Computed values

WC run on LaLu₄O₁₂Y₃ in #6 (remark: doubtful: it includes the strain energy of another functional's geometry) finished: ΔH_mix relative to LaLuO₃ (Pnma) and YLuO₃ (Pnma) = 6.405 meV/atom